{"formula": "ZnSiN2", "sg": "#166", "xc": "PET-OMat-S (machine-learned potential)", "bulk modulus K [GPa]": 221}
{"formula": "AlB3N2As2", "sg": "R3m", "xc": "PET-OMat-S (machine-learned potential)", "minimum optical phonon frequency ω_min at the Γ point (imaginary modes negative) [cm-1]": 114.2}
{"formula": "MgZn4S5", "sg": "R3m", "xc": "SevenNet-0 (machine-learned potential)", "bulk modulus K [GPa]": 67}
{"formula": "W2NbMoGe2Si6", "sg": "#6", "xc": "r2SCAN+rVV10", "theoretical band gap [eV]": 0.00}
{"formula": "NiSn4", "sg": "Ccce", "xc": "vdW-DF", "volume per atom [A^3/atom]": 25.7}
{"formula": "8H-ZnS", "xc": "DFT (r2SCAN)", "static relative permittivity": 8.5, "measured": "ZnS (phase not stated): static permittivity = 8.3 (300 K)"}
{"formula": "YScBN3", "sg": "#12", "xc": "PET-MAD-S 1.6 (machine-learned potential)", "remark": "without LO-TO splitting", "ω_max(Γ) [cm-1]": 1210}
{"formula": "HfVN2", "sg": "#123", "case": "spins antiparallel between neighbouring (100) planes", "xc": "DFT (PBEsol)", "remark": "doubtful", "mean density of states in a window of roughly ±0.4 eV centred on EF [states/eV per atom]": 0.564, "largest atomic spin magnetic moment [Bohr magnetons]": 1.344, "energy relative to the ferromagnetically initialized configuration [meV per V atom]": -32.75}
{"formula": "Zn2SSe", "sg": "P-4m2", "case": "+0.8% biaxial strain in the (110) plane", "xc": "revPBE+D3", "theoretical band gap [eV]": 1.93}
{"formula": "TiVGe4", "sg": "#22", "case": "biaxially strained by -2.4% in the (001) plane, cell otherwise fixed", "xc": "RPBE", "theoretical band gap [eV]": 0.00}
{"formula": "InAl3O6", "sg": "Cm", "xc": "LAK", "me* [mₑ]": 0.38}
{"formula": "GeSi2", "sg": "P-3m1", "case": "+2% biaxial strain in the (0001) plane", "xc": "DFT (PBEsol)", "remark": "without LO-TO splitting", "ω_max(Γ) [cm-1]": 482}
{"formula": "K3LiGe4", "sg": "#62", "xc": "optB86b-vdW", "remark": "doubtful: it includes the strain energy of another functional's geometry", "ΔEf [eV/atom]": -0.30}
{"formula": "MgScS2I", "sg": "#119", "case": "biaxial ε∥ = +0.75%, (001) plane", "xc": "PBE0", "theoretical band gap [eV]": 3.81}
{"formula": "PtAg5", "sg": "#164", "xc": "DFT (PBE)", "mean density of states in a window of roughly ±0.2 eV centred on EF [states/eV per atom]": 0.299}
{"formula": "CuAg7O4", "sg": "#166", "case": "biaxial ε∥ = -1%, (10-10) plane", "xc": "DFT (PBE)", "lattice constant c [Å]": 14.96, "ρ [g/cc]": 6.879, "average nearest-neighbour interatomic distance [Å]": 2.025, "distance from silver to the closest atom in its first coordination shell [Å]": 2.061, "longest Ag–X distance (X = first-shell neighbor) [Å]": 2.137, "relative change in the (10-10) interplanar spacing [%]": 1.742}